Calculated properties

[r2SCAN+rVV10 with HSE06 band edges] Bi2Te3 on SnS (remark: unreliable, as it has next to no gap; this method failed a lab check: barrier for holes): Ev(bottom layer) - Ev(top layer) = 0.350 eV